DFT results

| compound | space group | theory | density of states within about 0.2 eV of the Fermi energy [states/eV per atom] |
|---|---|---|---|
| Bi₂SnPd | Cmmm | r2SCAN-L | 0.605 |